Computed values

Within rev-vdW-DF2, 4L GaS (AbbA/CaaC/AbbA/BaaB) (stacking listed bottom to top, anions in uppercase) (remark: not checked against measurements) is found to have a mean on-site electrostatic potential of layer 2 with respect to that of layer 1 (layers labeled from the bottom) of 22.8 mV, a mean on-site electrostatic potential of layer 3 with respect to that of layer 2 (layers labeled from the bottom) of -16.0 mV and a mean on-site electrostatic potential of layer 4 with respect to that of layer 3 (layers labeled from the bottom) of -7.1 mV.
a single Cr adatom at a triangular-microfacet step edge (B step) on the (111) face of Cu was studied in transition-state theory on PBEsol with r2SCAN+rVV10's prefactor (remark: the same calculation in r2SCAN+rVV10 missed its lab check on barriers), where its ledge-diffusion hop rate per path along the step bottom at 25 °C equals 3.4e+08 s⁻¹, its ledge-diffusion hop rate per path along the step bottom at 100 °C equals 2e+09 s⁻¹, its ledge-diffusion hop rate per path along the step bottom at 250 °C equals 1.4e+10 s⁻¹ and its ledge-diffusion hop rate per path along the step bottom at 400 °C equals 4.4e+10 s⁻¹.
The reaction Si-N + HBr → Si-Br + H-N of one molecule with one Si-N bond in silicon-rich amorphous SiN:H network in which H makes up 13% of the atoms (Si₅₂N₅₆H₁₆ cell) (one typical 1.75 Å Si–N bond, bonded neighbours: 1 H and 3 N for the target Si, 3 Si for the outgoing N, whose back-bonds lie at 108° and 133° to the bond) was studied in PBE0-D3(BJ) on r2SCAN+rVV10 geometries (remark: the glass is a bond-switching model), where its computed Γ-point band gap of the cell before the molecule is introduced equals 4.08 eV, its computed supercell band gap at Γ with the unreacted molecule nearby equals 4.04 eV and its computed band gap E_g of the simulation cell (Γ point, product) equals 4.06 eV.
the protonolysis reaction SnCl₃F(g) + HF(g) → SnCl₂F₂(g) + HCl(g) was studied in ωB97M-V//ωB97X-D3(BJ) (remark: this method missed its lab check on activation energies), where its singlet TS enthalpy relative to isolated reactants (T = 298 K) equals 51.8 kJ mol⁻¹.
Within PBEsol on r2SCAN+rVV10 geometries, a shorted capacitor of wurtzite ZnO (0001) between Ti(0001) electrodes (8 cation planes thick, hcp Ti strained to fit the film, single domain) (remark: the same calculation in r2SCAN+rVV10 missed its lab check; an electrode reconstructed; an interface reacted; carriers spilled into the film in r2SCAN+rVV10, so barriers and fields reflect a pinned band edge, not the interface; includes any change in the interface's bonding) is found to have a Φ_n(P away from electrode) − Φ_n(P toward electrode) of -0.49 eV.
the gas-phase dissociation SbMe2(NEt2) → SbMe2 + NEt2 was studied in CCSD(T)//ωB97X-D3(BJ) (remark: not checked against measurements), where its bond dissociation energy (BDE) at 0 K equals 2.27 eV.
An O atom (bonded to 1 In and 3 Zn; 3.97 Å from the defect) at an O vacancy holding two H (charge +2; as one H on metal and a hydroxyl; the missing O was bonded to 2 In and 2 Zn; nearest metals Zn at 1.8 Å, In at 2.4 Å, In at 2.4 Å, Zn at 2.8 Å and Zn at 3.6 Å) in a-InZnO (In:Zn = 1:5) was studied in r2SCAN meta-GGA (remark: such values missed their lab check; a learned potential made the glass), where its C_Q (e²qQ/h) of ¹⁷O equals 1.88 MHz and its η_Q equals 0.82.
Within harmonic transition-state theory on RPBE//rev-vdW-DF2, CH₂CHCHC* dissociation to CHCHCHC* + H* on the RuAl(110) surface exposing both Al and Ru is found to have a log10 of the rate constant of the forward reaction in s⁻¹ at 200 °C of 10.4, a log10 of the rate constant of the forward reaction in s⁻¹ at 300 °C of 10.9, a log10 of the rate constant of the forward reaction in s⁻¹ at 400 °C of 11.2 and a 300 °C reverse rate constant per site at unit coverages, log10(k/s⁻¹) of 7.3.
Within HSE06 on r2SCAN geometries, an O atom (neighbours Zn at 1.88 Å (which has 4 O), In at 2.01 Å (4 O), In at 2.15 Å (6 O); 2.73 Å from the defect) at an O vacancy holding two H (charge 0; as two H on metals; the missing O was bonded to 3 In and 1 Zn; nearest metals Zn at 1.9 Å, In at 2.1 Å, In at 2.2 Å, In at 2.8 Å and In at 3.0 Å) in a-InZnO (In:Zn = 1:1) (remark: such values missed their lab check; a learned potential made the glass) is found to have a C_Q (e²qQ/h) of ¹⁷O of 5.38 MHz and a η_Q of 0.34.
Within r2SCAN ΔSCF, a La-on-Hf substitution neighboring an interstitial H atom (La_Hf–Hᵢ) in HZO (space group Pc) (polar orthorhombic phase, Hf and Zr in alternate (001) planes, charge 0, atom: O with 2 Zr at 2.13 to 2.23 Å, 1 Hf at 2.17 Å and 1 La at 2.45 Å, 2.4 Å from the defect) (remark: such values missed their lab check) is found to have a ΔE_B(O 1s) relative to the same site in the perfect lattice of -0.33 eV, a ΔE_B(O 1s) relative to the perfect-crystal O site average of -0.10 eV, an initial-state contribution to the O 1s core-level shift relative to the same site in the perfect crystal of -0.26 eV and a ΔE_B(O 1s) due to final-state effects (vs. the same site in the pristine host) of -0.07 eV.
The band of the rock of CH3 bonded to Si (the highest in wavenumber of 3 such; 3 modes per cell) at the reacting site before the step O-SiMe3* + [AlMe2(OiPr)]2 → O-Al2Me3(OiPr)2* + SiMe4 (earlier: SiMe3(NMe2) binds at O-H and loses NMe2 as HNMe2) on (101) surface of α-cristobalite SiO₂ with 4.9 Q³ silanols/nm² (simulation cell of 1.6 nm²) was studied in DFT (PBEsol) (remark: not checked against measurements), where its IR intensity per cell from the dynamic dipole normal to the surface equals 37 km/mol.
Within ωB97X-D3(BJ), the gas-phase ligand exchange RuOF4 + Al(CH3)2Cl → RuOClF3 + Al(CH3)2F is found to have an entropy change of the reaction at 298 K and 1 bar of 13.3 J/(mol K) and a ΔZPE_rxn of -0.6 kJ mol⁻¹.
Within RPBE//r2SCAN+rVV10, the reaction MoCl5 → MoCl4* + Cl* (dissociative adsorption) on bare Pt(111) facet (surface supercell of 1.07 nm²) (remark: r2SCAN+rVV10 missed its lab check on barriers; its electronic state is in doubt) is found to have an activation barrier relative to the adsorbed state of 0.07 eV, a relative energy of the transition state (zero = separated reactants) of -0.34 eV and a backward reaction barrier of 0.07 eV.
Within PBEsol on r2SCAN geometries, the recoil ejection of HfF from the surface of rearranged form of amorphous HfO2 with F, then modified (added HF: 1.7 per nm²) (outward-normal kick to the whole HfF group, 4 Hf-F and 1 Hf-O bonds to the surface, Hf 1.84 Å below the highest atom, 1.19 nm² cell, 0 K) (remark: not checked against measurements; a learned potential made the glass) is found to have a neutral HfF removal energy at frozen geometry of 19.67 eV.
Within HSE06 hybrid DFT, an O atom (bonded to 1 Si at 1.70 Å, 1 Ga at 1.99 Å and 1 In at 2.14 Å; bonded to the added Si; 3.3 Å into the amorphous InGaZn4O7 from the interface) at Si on Zn's site with added H (charge +3; 3.7 Å into the amorphous InGaZn4O7 from the interface) in a stack of amorphous InGaZn₄O₇ with an amorphous HfO₂ overlayer (remark: one small model of the interface; includes a wider rearrangement of the stack) is found to have a ground-state intrinsic atomic orbital (IAO) charge on the oxygen atom of -0.86 e.
Within transition-state theory with Eckart tunneling on PW6B95-D3(BJ)//ωB97X-D3(BJ), the protonolysis reaction MoCl₅(g) + CH₃CH₂OH(g) → Mo(CH₃CH₂O)Cl₄(g) + HCl(g) (remark: the same calculation in ωB97M-V missed its lab check on rates) is found to have a base-10 logarithm of the limiting high-pressure rate constant k_∞ in cm³ molecule⁻¹ s⁻¹ at 100 °C of -15.4, a base-10 logarithm of the limiting high-pressure rate constant k_∞ in cm³ molecule⁻¹ s⁻¹ at 200 °C of -15.4, a base-10 logarithm of the limiting high-pressure rate constant k_∞ in cm³ molecule⁻¹ s⁻¹ at 300 °C of -15.3 and a base-10 logarithm of the limiting high-pressure rate constant k_∞ in cm³ molecule⁻¹ s⁻¹ at 400 °C of -15.2.
titanium substituting for gallium near the interface of amorphous Al₂O₃ on amorphous InGaZnO₄ (site in the amorphous InGaZnO₄ film, 0.5 Å off interface 2, CN = 5 (O)) was studied in TASK (remark: one site in one model; one charge is only metastable; the glass itself may hold the carrier), where its E_t − E_v (+1/0), a-InGaZnO₄ equals 3.17 eV.
SiCl2CH3 adsorbed on Si-terminated Mo5Si3(110) was studied in optB88-vdW//rev-vdW-DF2 (remark: the same calculation in rev-vdW-DF2 missed its lab check), where its E_form using CH₄, SiH₄, HCl and H₂ gases as references equals -2.61 eV.
An ordered monolayer of the phosphonic acid C6H6F9O3P (R-PO(OH)2 → RPO3H* + ½ H2, R = 1H,1H,2H,2H-perfluorohexyl) on bare (111)-oriented aluminum surface (areal density 2.42 nm⁻², 1-molecule supercell) was studied in optB88-vdW on rev-vdW-DF2 geometries (remark: not checked against measurements; noisy by about 0.05 eV), where its substrate work function before coating equals 4.21 eV.
The 11 O atoms (those within 4 Å of the defect) at an O vacancy (charge 0; the missing O was bonded to 2 Ga and 1 Zn; nearest metals Ga at 1.6 Å, Ga at 1.7 Å, Zn at 2.7 Å, Ga at 3.4 Å and Zn at 3.5 Å) in non-crystalline In–Ga–Zn oxide with [In]:[Ga]:[Zn] = 2:3:1 was studied in r2SCAN meta-GGA (remark: not checked against measurements; a learned potential made the glass), where its average defect-induced change in the initial-state O 1s binding energy of the same atoms equals -0.06 eV.
Within HSE06-D3(BJ)//r2SCAN+rVV10 with a ωB97M-V cluster correction, the reaction Ge2H5* + H* → GeH2* + GeH4(g) (elimination from an adsorbed fragment; the group's GeH3 leaves with the other site's H, and its Ge atom bonds to that site) at the two atoms of one dimer (Si-Ge2H5 and Si-H) on (001)-oriented Si with an otherwise H-saturated 2×1 surface reconstruction (simulation cell of area 2.36 nm²) (remark: not checked against measurements; a higher saddle may lie on the way; the saddle covers only part of the step) is found to have a reaction barrier of 2.71 eV.
A Mn-on-Ga substitution neighboring a Zn-on-Ga substitution (MnGa–ZnGa) in hexagonal gallium(III) nitride (charge -1, spin 2, about Cs symmetry, nucleus: Zn with 4 N at 2.02 to 2.09 Å, part of the defect, 3.11 Å from the atom with the most spin) was studied in HSE06 hybrid DFT (remark: the isotropic part lacks core polarization), where its isotropic part of the zinc-67 hyperfine coupling equals 2.48 MHz and its Zn-67 anisotropic HFCC A_dip (A∥ = A_iso + 2A_dip) equals -0.13 MHz.
an interfacial N dangling bond backed by two Al and one Ga, with F added, in Si₃N₄ on the polar faces of Al₀.₂₅Ga₀.₇₅N (depth 1.0 Å in the Al₀.₂₅Ga₀.₇₅N, N-polar (0001̄) face against Si₃N₄, interface 2) was studied in r2SCAN meta-GGA (remark: one site in one model; a lower structure may be missing; the passivant doesn't stay bonded at the defect; the defect moves or rebonds away from this site; a nearby site is lower; a lower state of another sort isn't counted; its depth differs with its charge; the same calculation in HSE06 missed its lab check), where its trap energy E_T − E_V for the 0/-1 transition, with respect to the Al₀.₂₅Ga₀.₇₅N valence band equals 0.54 eV.
Within LAK ΔSCF on r2SCAN geometries, an O atom (neighbours Ga at 1.85 Å (which has 3 O), Ga at 1.85 Å (4 O), In at 2.24 Å (6 O); 2.82 Å from the defect) at interstitial H (charge -1; as H on metal; nearest metals Ga at 1.6 Å, In at 2.0 Å, In at 3.1 Å, In at 3.3 Å and In at 3.4 Å) in non-crystalline In–Ga–Zn oxide with [In]:[Ga]:[Zn] = 4:1:1 (remark: not checked against measurements; a learned potential made the glass; usually not the lowest form at this charge; includes a lasting rearrangement of the glass; without the cell's charged background, about 0.2 eV higher per unit of positive charge) is found to have an O 1s binding energy relative to the average for oxygen in the defect-free film of 0.74 eV.
a rearranged form of fluorinated α-Al2O3(1-102), with terminal F and bridging F, after replacing 2.5 O per nm² by 2 F each (cell area 1.22 nm²) was studied in r2SCAN+rVV10 (remark: a rebuilt layer, which a real surface needn't reach; from a provisional projection), where its mean ICOHP of the intact back bonds to F before the modification (lifted surface Al bonded to 2 F of the added atoms) equals -5.02 eV and its mean ICOHP of the intact back bonds to F after the modification (lifted surface Al bonded to 2 F of the added atoms) equals -4.75 eV.
C on O's site with added H near the interface of amorphous Al2O3 on β-Ga2O3(-201) (β-Ga₂O₃, d = 3.4 Å from interface 1) was studied in TASK (remark: one site in one model; includes a wider rearrangement of the stack; the same calculation in HSE06 missed its lab check), where its (+3/+1) CTL referenced to the VBM of β-Ga₂O₃ equals 1.63 eV.
Within DD-RSH-CAM, an interstitial Fe atom (Feᵢ) in MgZn₇Se₈ (space group F4̄3m) (ordered alloy) (remark: a lower state may be missing; a further charge may be stable; this method missed its lab check) is found to have a highest stable charge state of 2 e and a lower end of the stable charge-state range of 0.00 e.
He migration by the interstitial mechanism in zinc-blende GaAs (space group F-43m) (path: the lowest for long-range travel, charge 0) was studied in DFT (PBEsol), where its E_m equals 0.61 eV.
Within r2SCAN+rVV10, perovskite SrZrO3 with 2 Sn for Zr in 8 formula units (one quasi-random cell, stress-free, space group P21/m, pseudocubic axes a ≤ b ≤ c) (remark: not checked against measurements) is found to have a lattice parameter a of 4.083 Å, a length of lattice vector b of 4.085 Å, a cell parameter along the c axis of 4.086 Å, a V/f.u. of 68.16 Å3, a mean angle subtended at a shared anion by adjacent octahedral cations of 156.6 ° and a max(abs(α − 90°), abs(β − 90°), abs(γ − 90°)) of 0.3 °.
Within PBEsol on HSE06 geometries, a S-on-O substitution (SO) in β-gallium(III) oxide (space group C2/m) (charge +1, spin 1/2, on the O site with 3 Ga at a mean 1.91 Å, about C1 symmetry, nucleus: Ga with 4 O at 1.82 to 1.87 Å, 2.98 Å from the atom with the most spin) (remark: this charge is never the stable one; the isotropic part lacks core polarization) is found to have a Fermi contact term for ⁶⁹Ga of -30.5 MHz and a b(⁶⁹Ga) (axial hf term, A∥ = a + 2b) of -0.64 MHz.
the reaction of WO₂Cl₂ with SiH₂Cl₂ to form WO₂(SiHCl₂)Cl and HCl in the gas phase was studied in CCSD(T)//ωB97X-D3(BJ) (remark: not checked against measurements), where its ΔH_r(T = 298 K) equals 118.4 kJ mol⁻¹.
Within PBEsol on r2SCAN geometries, an Al-on-Ni substitution (AlNi) in nickel disilicide (space group Fm3̄m) (element-rich limits at μ_i = μ_i(pure element) or where a vacancy formation energy reaches zero, other compounds neglected) (remark: not checked against measurements) is found to have a heat of solution of bulk aluminum at the Ni-rich limit of 3.00 eV and a heat of solution of bulk aluminum at the Si-rich limit of 1.65 eV.